First-principles data

## Cu2BaS2 (I4/mmm), +3% (001) biaxial strain
PET-OMat-S+D3(BJ) (machine-learned potential) results
elastic strain energy: 12.35 meV per atom
⟨σ_∥⟩ (tension positive): 3.365 GPa

## AgCaTeF (P4/nmm)
r²SCAN results
remark: doubtful
orientationally averaged effective hole mass (harmonic average): 0.497 m₀

## WMoSr2O8 (I-4)
PET-OMAD-S (machine-learned potential) results
incompressibility: 69 GPa

## CaCu5-type YCu5 (P6/mmm)
PBEsol results
remark: without LO-TO splitting
top zone-centre optical mode: 282 cm⁻¹